First-principles data

crystal	space group	functional	slope of Eg versus pressure [meV/GPa]	theoretical ∂Eg/∂(ln V) [eV]	theoretical direct-gap volume deformation potential aV [eV]	K [GPa]
BiGaF6	R-3	r2SCAN	27.2	-0.47	-0.30	17.4